Computed values

Calculations on TaMoIrAg (Pmm2) with DFT (LDA) yield a computed bandgap of 0.0 eV.
Calculations on a 2D form of SnMoSe2Te2 with DFT-PBEsol yield a computed bandgap of 0.0 eV.